First-principles data

pristine W(110), reaction MoCl5 → MoCl4* + Cl* at a full inhibitor layer of pyrrole (bound by pyrrole → C4H4N* + ½ H2; 4.7 per nm²), 1.48 nm² periodic slab, gas held at 10 Pa; transition-state theory on rev-vdW-DF2//r²SCAN+rVV10 (remark: not checked against measurements; each molecule is taken to wait as the bound ion; from a constrained structure, not a true saddle; the adsorbed precursor is ionized, so this holds only at about one per cell; the product can fall back, so it assumes a further step that takes 1 s; the top may be a constrained point on the way into the layer; with estimated vibrations); log10 of the net rate per site in s⁻¹, ignoring competing reactions (250 °C) -11.4; log10 of the net rate per site in s⁻¹, ignoring competing reactions (400 °C) -9.2; log10 of the net rate per site in s⁻¹, ignoring competing reactions (550 °C) -9.6
V_O in a-In-Ga-Zn-O (In:Ga:Zn = 4:1:1); HSE06 (relaxed in HSE06) (remark: a learned potential made the glass; not checked against measurements; the RPA puts such levels lower in energy; some of its traps are shallow in r2SCAN, and may ionise in a larger cell); standard deviation over samples of the transition level (+2/0, between each charge's most stable site) 0.17 eV
the third transition state in the aqueous cleavage of the Si-O bond of SiF3-OSi(OSiH3)3 (a cluster model of SiO2) by HF, 3 further explicit waters, etchant at 1 mol/L, associative path; at this point: H transfer; ωB97M-V/SMD//B3LYP-D4; Si-O Wiberg bond order (bond to the leaving group) 0.45; intrinsic atomic orbital charge on the central Si 1.99 e; intrinsic atomic orbital charge on the leaving O -0.91 e
hydroxylated wurtzite ZnO(0001) surface with 5.6 OH per nm² in bridge sites, surface Zn atom (bonded to 4 O; 1.3 Å below the adsorbate-free surface's top heavy atom) beside the adsorbed product of the step OH* + CF3COOH → O2CCF3* + H2O, adsorption density 0.92 nm⁻²; r²SCAN ΔSCF on r²SCAN+rVV10 geometries (remark: its lab check passed, but had no case like this; the slab has an unscreened polarization field; the slab's own field lowers the top's lines by roughly 0.2 eV against the substrate's; the product may have lower forms); core-level Zn 2p3/2 binding-energy shift (relative to the substrate's own line) 0.66 eV; initial-state part of the Zn 2p3/2 shift (relative to the substrate's own line) 0.44 eV
otherwise clean GaN(10$\bar{1}$0) surface, reaction CH3* + H* → CH2* + H2(g) (elimination from an adsorbed fragment; the group's H leaves with the other site's H) at two bonded surface atoms (Ga-CH3 and N-H), in-plane supercell area 1.32 nm²; ωB97M-V//r²SCAN+rVV10 (remark: not checked against measurements; other bonds change too); reverse barrier (from the adsorbed products) 2.24 eV
Pca2₁ ZrO$_{2}$ with 6.25% Ti on the cation sites, film constrained in plane to the (001) net of the polar phase, biaxially strained by +3%, own lowest-energy orientation, alloy modeled by one Zr$_{30}$Ti$_{2}$O$_{64}$ SQS; HSE06 on r²SCAN+rVV10 geometries (remark: not checked against measurements); calculated band gap (counting any defect levels) 4.84 eV
a-In–Ga–Zn–O with cation ratio In:Ga:Zn = 1:3:6, Zn atom (with a share of the trapped electrons; neighbours O at 1.91 and 1.97 Å; nearest metal In at 2.61 Å; 3.76 Å from the defect) at interstitial H (charge -1; as a hydroxyl; nearest metals Zn at 2.4 Å, Zn at 2.4 Å, Zn at 2.6 Å, Ga at 2.7 Å and Ga at 2.8 Å); HSE06 on r²SCAN geometries (remark: such values missed their lab check; a learned potential made the glass; metals trap two of the electrons, and in HSE06 such forms are almost never as stable as charge +1; includes a lasting rearrangement of the glass); quadrupole coupling C_Q of ⁶⁷Zn 42.4 MHz; field-gradient asymmetry η 0.38
one Cu atom on a free-standing pristine TiS$_{2}$ monolayer with the octahedral 1T structure; RPBE on r²SCAN+rVV10 geometries (remark: the same calculation in r2SCAN+rVV10 missed its lab check); binding energy (at its deepest site, against the free atom, positive if bound) 2.55 eV; energy relative to the free atom (at the transition state for passing through) -0.55 eV
sodium–bromine neutral-atom pair in isolation, lowest-energy state found, with respect to the isolated atoms; scalar-relativistic Hartree-Fock (remark: not checked against measurements); interaction energy (0.2 Å apart) 7409.4 eV; interaction energy (0.25 Å apart) 4676.9 eV; interaction energy (0.3 Å apart) 3068.9 eV; interaction energy (0.35 Å apart) 2085.3 eV; interaction energy (0.4 Å apart) 1465.9 eV; interaction energy (0.45 Å apart) 1065.7 eV
alpha-quartz SiO2 (P3221), C on Si's site next to Hf on Si's site, charge 0, C1 symmetry, local vibrational mode: the 5th highest of 5, mostly of atoms other than the defect's C, in a phonon gap; DFT-r2SCAN (remark: its lab check passed, but had no case like this; the structure may be metastable in r2SCAN; may lie within the host's longitudinal optical band); harmonic wavenumber 893 cm-1; harmonic wavenumber (¹³C in place of ¹²C at the defect's C) 892 cm-1
BCl$_{3}$/monoclinic HfO$_{2}$(001) adsorption system, bare surface, coverage 0.95 per nm², reacted: split into BCl2 (on Hf and O) and Cl (on Hf), 1 B-Cl bond opened; ωB97M-V//r²SCAN+rVV10 (remark: not checked against measurements; the surface is metastable, as it has a lower form; other products may be lower); reactive adsorption energy from the gas (negative if exothermic) -4.79 eV
gas-phase reaction SiCl3N(CH3)2 → SiCl3NCH3 + CH3; RPBE//PBE0-D3(BJ); reaction enthalpy at 298 K 307.6 kJ/mol
the gas-phase dissociation PbBr3⁻ → PbBr2 + Br⁻; ωB97M-V//ωB97X-D3(BJ) (remark: not checked against measurements); dissociation energy at 0 K 2.13 eV
Sc3OsC4 (Immm), r2SCAN structure, axes a < b < c; DFT-HSE06; mean Fermi velocity 5.43 ×10⁵ m/s
gas-phase dissociative electron attachment e⁻ + Ge(NMe2) → Ge + NMe2⁻; CCSD(T)//ωB97X-D3(BJ) (remark: not checked against measurements; an atom's spin-orbit lowering may be too small); thermochemical threshold energy at 0 K 2.72 eV
gas-phase dissociative ionization e⁻ + BMe3 → BMe2 + CH3⁺ + 2 e⁻; B2GP-PLYP-D3(BJ)//ωB97X-D3(BJ) (remark: not checked against measurements); thermochemical threshold energy at 0 K 14.09 eV
the gas-phase reaction Ni(Me-amd)2 → NiH(Me-amd) + CH3NC(CH3)NCH2, Me-amd: N,N'-dimethylacetamidinate; ωB97M-V (remark: this method missed its lab check on main-group barriers; the saddle lies below the separated products; a bond opens before this saddle, over an unknown barrier; the products need a change of spin); activation enthalpy at 298 K (one step) 141.2 kJ/mol; activation entropy at 298 K and 1 bar (one step) -26 J/(mol K)
amorphous InGaZnO4 (cooled at 3 K/ps), O atom (bonded to 2 In and 1 Ga; 2.86 Å from the defect) at interstitial H (charge -1; as H on metal; nearest metals In at 1.8 Å, Ga at 2.7 Å, Zn at 2.9 Å, Ga at 2.9 Å and In at 2.9 Å); DFT-r2SCAN (remark: not checked against measurements; a learned potential made the glass; usually not the lowest form at this charge; includes a lasting rearrangement of the glass; without the cell's charged background, about 0.2 eV higher per unit of positive charge; with the core hole its sign may differ); initial-state O 1s binding-energy shift (relative to its element's mean in the defect-free film) -0.27 eV; initial-state O 1s binding-energy shift (relative to the same atom without the defect) -0.13 eV
bare Rh(111) surface, Cl atom (in Cl5W; bonded to W, and to 2 Rh of the surface) of reacted WCl6 (split into Cl5W (on Rh) and Cl (on Rh)), adsorption density 1.01 nm⁻²; RPBE ΔSCF on r²SCAN+rVV10 geometries (remark: not checked against measurements; other products may be lower); core-level Cl 2p3/2 binding-energy shift (relative to Cl bonded to W in gaseous WCl6, after adding the adsorbate-free surface's work function) -1.99 eV
gas-phase dissociative ionization e⁻ + triaz → (CH3)2CHNNN⁺ + iPr + 2 e⁻, parent molecule: the neutral radical of the 1,3-diisopropyltriazenido ligand; ωB97M-V//ωB97X-D3(BJ) (remark: not checked against measurements); thermochemical threshold energy at 0 K 9.99 eV
a-In–Ga–Zn–O with cation ratio In:Ga:Zn = 2:1:3, O atom (bonded to 2 In and 2 Zn; 2.95 Å from the defect) at an O vacancy holding two H (charge +2; as one H on metal and a hydroxyl; the missing O was bonded to 1 In and 3 Zn; nearest metals Zn at 1.7 Å, Zn at 2.2 Å, Zn at 2.2 Å, In at 2.5 Å and Zn at 3.0 Å); LAK on r²SCAN geometries (remark: such values missed their lab check; a learned potential made the glass); quadrupole coupling C_Q of ¹⁷O 4.81 MHz
(Mg, Si)-codoped w-AlN with Mg on 25% and Si on 25% of cation sites, fully relaxed, single Al$_{24}$Mg$_{12}$Si$_{12}$N$_{48}$ SQS, single domain; r²SCAN+rVV10 (remark: not checked against measurements); piezoelectric constant e33 1.48 C/m²; piezoelectric constant e31 -0.56 C/m²; piezoelectric constant e15 -0.28 C/m²; piezoelectric constant e31,f of a clamped film -1.02 C/m²
Al–ligand bond cleavage in Al(CH$_{3}$CH(CH$_{2}$)CH$_{3}$)2* yielding Al(CH$_{3}$CH(CH$_{2}$)CH$_{3}$)* and CH$_{3}$CH(CH$_{2}$)CH$_{3}$* on the Al/Rh-terminated RhAl(110) slab; optB88-vdW//rev-vdW-DF2 (remark: the same calculation in rev-vdW-DF2 missed its lab check); activation barrier from the adsorbed reactant 0.46 eV
the gas-phase dissociation (CF3)2C=CH2 → CF3CCH2 + CF3, parent molecule: hexafluoroisobutene; r²SCAN-D4//ωB97X-D3(BJ) (remark: not checked against measurements); bond dissociation energy at 0 K 4.15 eV
LaCl$_{3}$ (10$\bar{1}$0), reaction La* + CO(g) → La(CO)* at a top La atom (originally bonded to 8 Cl), 1.96 nm² slab cell; r²SCAN+rVV10 (remark: not checked against measurements); reaction energy of the ligand's uptake -0.51 eV
reaction SiC* → C* + Si* on Si-terminated tetragonal WSi2(112); RPBE//rev-vdW-DF2 (remark: the surface itself rearranges); activation barrier from the adsorbed reactant 1.08 eV
Al$_{2}$O$_{3}$ (aluminium oxide) (#167), corundum prototype, [2$\bar{1}$$\bar{1}$3] tensile test, uniaxial stress state; DFT-r2SCAN; distance between the Al-O neighbours that the load stretches most (at 0% tensile strain) 1.967 Å; distance between the Al-O neighbours that the load stretches most (at 1% tensile strain) 1.984 Å; distance between the Al-O neighbours that the load stretches most (at 2.5% tensile strain) 2.014 Å; distance between the Al-O neighbours that the load stretches most (at 5% tensile strain) 2.076 Å; distance between the Al-O neighbours that the load stretches most (at 7.5% tensile strain) 2.163 Å; distance between the Al-O neighbours that the load stretches most (at 8.8% tensile strain) 2.239 Å
a-TiO$_{2}$ slab with 4.1 surface OH per nm², reaction MoCl5 → MoCl4* + Cl* at a full inhibitor layer of bis(dimethylamino)dimethylsilane (bound by SiMe2(NMe2)2 + H* → SiC4H12N* + C2H7N; 2.0 per nm²), 1.46 nm² periodic slab, gas held at 10 Pa; transition-state theory on optB88-vdW//r²SCAN+rVV10 (remark: not checked against measurements; one patch of a glass that a learned potential made; the adsorbed precursor is ionized, so this holds only at about one per cell; with estimated vibrations); log10 of the rate constant of the reaction from the adsorbed state in s⁻¹ (400 °C) 8.9
a-In–Ga–Zn–O with cation ratio In:Ga:Zn = 4:2:3, O atom (of those within 4 Å) whose 1s level changes most at an O vacancy (charge 0); r²SCAN with a full core hole (remark: such values missed their lab check; a learned potential made the glass; some sites may ionize in a larger cell; some sites include a lasting rearrangement of the glass); onset of the O K-edge absorption (where the cross-section reaches 0.25 Mb, with 1 eV broadening, calibrated to ZnO's measured peak, mean over 15 sites) 531.43 eV; onset of the O K-edge absorption (where the cross-section reaches 0.25 Mb, with 1 eV broadening, calibrated to ZnO's measured peak, lowest of 15 sites) 530.86 eV; onset of the O K-edge absorption (where the cross-section reaches 0.25 Mb, with 1 eV broadening, calibrated to ZnO's measured peak, highest of 15 sites) 532.35 eV; scatter (1σ) of the onset of the O K-edge absorption (over 15 sites) 0.40 eV; centroid of the O K-edge absorption (over 528 to 548 eV, with 1 eV broadening, calibrated to ZnO's measured peak, mean over 15 sites) 538.45 eV; centroid of the O K-edge absorption (over 528 to 548 eV, with 1 eV broadening, calibrated to ZnO's measured peak, lowest of 15 sites) 538.00 eV
bare Cu(111), reaction RuO4 → RuO3* + O* at a full inhibitor layer of pyridine (bound by pyridine → C5H4N* + ½ H2; 4.7 per nm²), less one molecule per cell,, 1.48 nm² cell, gas at 10 Pa; transition-state theory on r²SCAN+rVV10 (remark: not checked against measurements; the product can fall back, so it assumes a further step that takes 1 s; with estimated vibrations); log10 of the net rate per site in s⁻¹, ignoring competing reactions (150 °C) -1.4; log10 of the net rate per site in s⁻¹, ignoring competing reactions (250 °C) -1.0; log10 of the net rate per site in s⁻¹, ignoring competing reactions (350 °C) -0.7
V_O defect in the interface region of a-Al$_{2}$O$_{3}$ on a-SiO$_{2}$, 6.1 Å into the amorphous SiO2 from interface 1, total charge 0, reaction: among the atoms of Si-Si + H2, a step that breaks H-H and forms Si-H and Si-H; r²SCAN+rVV10 (remark: one path at one site in one model; may include a change elsewhere in the stack; not checked against measurements); reaction energy (final less initial state) -2.91 eV
SiHCl$_{3}$ on Ru(0001); optB88-vdW//rev-vdW-DF2 (remark: the same calculation in rev-vdW-DF2 missed its lab check on binding energies; some starts fell apart, so it may be short-lived); harmonic free energy of adsorption at 10 Pa (200 °C) 0.62 eV; harmonic free energy of adsorption at 10 Pa (300 °C) 0.86 eV; harmonic free energy of adsorption at 10 Pa (400 °C) 1.10 eV